First-principles data

Compound, Space group, System, Theory, Result
cubic Na₃PSe₄, "I4̄3m, No. 217", -, r²SCAN+rVV10, calculated Kane parameter E_p for the transition across the lowest direct bandgap 0.00 eV
Y6PdBr10, P-1, -, r²SCAN+rVV10, calculated Kane parameter E_p for the transition across the lowest direct bandgap 0.34 eV
monoclinic Ga₂Se₃, -, -, r²SCAN+rVV10, calculated Kane parameter E_p for the transition across the lowest direct bandgap 2.77 eV; calculated absorption onset offset E_onset − E_g 0.23 eV
ScBiKr₂F₆, "Fm3̄m, No. 225", "gap: HSE06, wavelength: 193, thickness: 500", r2SCAN meta-GGA, calculated Kane parameter E_p for the transition across the lowest direct bandgap 5.38 eV
SbSBr, Pnma, -, r²SCAN+rVV10, calculated Kane parameter E_p for the transition across the lowest direct bandgap 0.27 eV; calculated absorption onset offset E_onset − E_g 0.22 eV
HgBaTe₂, "I4₁/amd, No. 141", -, r²SCAN+rVV10, calculated Kane parameter E_p for the transition across the lowest direct bandgap 0.01 eV
Ta₂CaO₆, "P3̄1m, No. 162", "gap: HSE06, wavelength: 589, thickness: 500", r2SCAN meta-GGA, calculated Kane parameter E_p for the transition across the lowest direct bandgap 0.23 eV
HgLiO, "C2/m, No. 12", -, r2SCAN meta-GGA, calculated Kane parameter E_p for the transition across the lowest direct bandgap 1.26 eV
Sn3O4, Pccn, -, r2SCAN meta-GGA, calculated Kane parameter E_p for the transition across the lowest direct bandgap 0.09 eV
UBa₂O₂Br₂F₄, "I4/mmm, No. 139", -, r2SCAN meta-GGA, calculated Kane parameter E_p for the transition across the lowest direct bandgap 0.00 eV
CuNaSe, "P6₃/mmc, No. 194", -, r²SCAN+rVV10, calculated Kane parameter E_p for the transition across the lowest direct bandgap 4.14 eV
NaKTeO₃, "P3̄, No. 147", -, r2SCAN meta-GGA, calculated Kane parameter E_p for the transition across the lowest direct bandgap 0.90 eV